Computed values

Calculations on a neutral Sn atom on Ga's site in H-precovered GaN(000-1) (3/4 ML H, 1.05 nm² supercell) with r²SCAN+rVV10 (remark: the polar slab has an unscreened field) yield a mean Sn–host bond length with Sn one atomic layer below the topmost layer of 2.06 Å, a ⟨d(Sn–host)⟩, layer 4 of 2.06 Å and a mean distance from tin in the sixth atomic layer to its bonded host neighbours of 2.05 Å. With r²SCAN+rVV10, we obtain for a neutral Sn atom on Si's site in adsorbate-free As-terminated Si(001) surface with 2×1 periodicity (cell cross-section 2.36 nm² parallel to the surface) (remark: includes a rearrangement of the surface) a mean Sn–host bond distance at a third-layer site beneath a dimer row of 2.50 Å.